First-principles data

monoclinic hafnium dioxide, complex of substitutional Sr on the Hf site and substitutional W on the Hf site (Sr_{Hf}–W_{Hf}), charge -1, spin 1/2, about C1 symmetry, nucleus: W with 7 O at 1.88 to 2.23 Å, part of the defect and with the most spin by PBEsol on HSE06 geometries -> spin-up minus spin-down electron count in the atom's Voronoi cell 0.661 electrons
zinc blende gallium(III) phosphide, complex of substitutional Si on the Ga site and a Ga monovacancy (Si_{Ga}–V_{Ga}), charge -1, spin 1/2, about C1 symmetry, nucleus: P with 3 Ga at 2.35 Å, with the most spin by HSE06 -> spin-up minus spin-down electron count in the atom's Voronoi cell 0.615 electrons, site-projected net spin of s character (PAW sphere) 0.029 electrons, p-orbital spin population in the atom's PAW sphere 0.325 electrons, d-orbital spin population in the atom's PAW sphere -0.002 electrons
ordered Hf0.5Zr0.5O2 (Pc, monoclinic), complex of substitutional Al on the Zr site and substitutional La on the Hf site (Al_{Zr}–La_{Hf}), polar orthorhombic phase, Hf and Zr in alternate (001) planes, charge -1, spin 1/2, about C1 symmetry, nucleus: La with 8 O at 2.32 to 2.77 Å, part of the defect, 2.49 Å from the atom with the most spin by DD-PBE0 on HSE06 geometries (remark: this charge is never the stable one) -> spin-up minus spin-down electron count in the atom's Voronoi cell 0.013 electrons
beta-carborundum, substitutional Fe on the Si site (Fe_{Si}), 3C polytype, charge 0, spin 2, about C3v symmetry, nucleus: Si with 4 C at 1.88 to 1.89 Å, 3.07 Å from the atom with the most spin, mean of 3 alike by PBEsol on HSE06 geometries (remark: may be spin-contaminated) -> spin-up minus spin-down electron count in the atom's Voronoi cell 0.019 electrons